Simulation summary

Task: estimate the optB86b-vdW result for neutral V_Hf (next to 3 P) in Hf4Bi2AsP in No. 164 (periodic cell with 32 atoms).
Answer: D(E) averaged from about 0.4 eV below to about 0.4 eV above EF 0.464 states/eV per atom

Q: What does HSE12s+SOC give for Hf4Bi7Sb in I-42m?
A: The volume per atom is 26.4 Å3/atom.

Task: estimate the r2SCAN+rVV10 result for La2ZnCrO6 in No. 148 (remark: doubtful: it includes the strain energy of another functional's geometry).
Answer: ΔEf -2.96 eV atom⁻¹

Task: estimate the PET-OMat-S (machine-learned potential) result for a (11-20)-oriented Rb2LiCoCl6 surface in No. 164 (6.8 Å thin film).
Answer: surface formation energy 0.14 J m-2

Task: estimate the vdW-DF-cx result for the (11-20) surface of CaIrGaAl in R3m (12.8 Å film) (remark: doubtful: it includes the strain energy of another functional's geometry).
Answer: surface formation energy 1.50 J m-2

Q: What does PET-MAD-S 1.6 (machine-learned potential) give for a (110)-oriented Pd4AuSn surface in No. 12 (14.2 Å thin film)?
A: The surface formation energy is 1.53 J m-2.

Task: estimate the DFT (PBEsol) result for CaMn4Ge6 in No. 121.
Answer: D(E) averaged from about 0.4 eV below to about 0.4 eV above EF 0.681 states/eV per atom, spin polarization P close to the Fermi level -39.98 %, G_Hill 59.50 GPa, Young's modulus (Voigt–Reuss–Hill average) 154.1 GPa, C11 218.6 GPa and C12 57.55 GPa

Q: What does WC give for neutral V_Sn in Ag6SnSb in No. 123 (periodic cell with 32 atoms)?
A: The D(E) averaged from about 0.4 eV below to about 0.4 eV above EF is 0.297 states/eV per atom.

Q: What does hybrid DFT (HSE06) give for Cd_In (site 2 of 2) in InAl2As3 in No. 1 (sublattice concentration 1/4)?
A: The computed largest energy gap near the Fermi level is 1.401 eV and the computed ε(lowest unoccupied) − ε(highest occupied) is 0.000 eV.

Q: What does DFT (LDA) give for neutral Ga_Al (next to 4 Al and 8 Cu) in Cu7GaAl4 in No. 2 (periodic cell with 24 atoms)?
A: The D(E) averaged from about 0.4 eV below to about 0.4 eV above EF is 0.231 states/eV per atom.

Q: What does DFT (LDA) give for F substituting for S (next to 3 Cd and 3 Pb) in Pb2Cd2SnS5 in R-3m (1 in 20)?
A: The computed ε(lowest unoccupied) − ε(highest occupied) is 0.000 eV.

Q: What does DFT (r2SCAN) give for W_Hf (site 3 of 3) in Hf6VCN6 in No. 139 (x_W = 16.7%)?
A: The cell length a is 3.142 angstrom, the c lattice constant is 31.58 angstrom, the ⟨dNN⟩ (dopant site, 6-fold coordination) is 2.219 angstrom and the relative change in volume per atom is -1.884 %.

Task: estimate the DFT (r2SCAN) result for Ag_Ni in CeNi2 in No. 227 (sublattice concentration 1/16).
Answer: D(E) averaged from about 0.4 eV below to about 0.4 eV above EF 2.099 states/eV per atom

Q: What does vdW-DF-C09 give for a (010)-oriented Na2CrF4 surface in No. 14 (9.4 Å thin film)?
A: The total magnetic moment per atom is 0.57 μB/atom.

Task: estimate the OFR2 result for a (100)-oriented PtZn3 surface in No. 59 (4.4 Å thin film) (remark: doubtful: it includes the strain energy of another functional's geometry).
Answer: surface formation energy 1.11 J m-2

Q: What does hybrid DFT (HSE06) give for neutral H_i in ordered WSe0.5Te1.5 in No. 164 (48-atom supercell, referenced to the pure elements) (remark: doubtful: it includes the strain energy of another functional's geometry)?
A: The energy of formation is 1.01 eV.